Computed values

When EuBiVO5 (P-1, no. 2) is calculated with r2SCAN, the plasma energy ħω_p is 0.29 eV, the RMS Fermi velocity is 0.42 ×10⁵ m/s, the ρλ is 317 ×10⁻¹⁶ Ω m², the lowest free-carrier plasma energy is 0.20 eV, the largest principal plasma frequency is 0.40 eV and the resistivity–mean free path product along the best axis is 201 ×10⁻¹⁶ Ω m².
When La2Pd6Ge (C2/m, no. 12) is calculated with r2SCAN, the plasma energy ħω_p is 3.32 eV, the RMS Fermi velocity is 3.82 ×10⁵ m/s, the ρλ is 18.8 ×10⁻¹⁶ Ω m², the lowest free-carrier plasma energy is 2.95 eV, the largest principal plasma frequency is 3.71 eV and the resistivity–mean free path product along the best axis is 15.1 ×10⁻¹⁶ Ω m².